Computed values

Calculations on Co2PdNi [P3m1] with r2SCAN yield a spin polarisation in the vicinity of the Fermi level of -64.80 % and a maximum site-projected spin moment of 2.063 μB. With HSE06, we obtain for the (001) surface of MnAu2Sn6 [Immm] (14.3 Å film) a spin polarisation in the vicinity of the Fermi level of 1.18 % and a maximum site-projected spin moment of 3.841 μB. Calculations on Au substituting for Cu (site 1 of 2) in La3Cu2BiO8 [P4mm] (1 in 4) with r²SCAN+rVV10 (remark: doubtful) yield a spin polarisation in the vicinity of the Fermi level of -8.07 %. With r2SCAN, we obtain for a neutral Pd vacancy (site 3 of 4) in Nb2VPd9 [P4/mmm] (24-atom cell) a spin polarisation in the vicinity of the Fermi level of 31.98 %, a total spin moment per cell of 6.527 μB and a maximum site-projected spin moment of 2.385 μB.